First-principles data

Crystal & Symmetry & Functional & Electronic DOS in a window of about ±0.2 eV centered on the Fermi energy [states/eV per atom] & Spin polarisation in the vicinity of the Fermi level [%] & max. atomic spin moment m$_s$ [Bohr magnetons] \\
\hline
MnCo$_7$ & P$\bar{6}$m2, no. 187 & MS-PBEl & 1.007 & -55.63 & 2.930 \\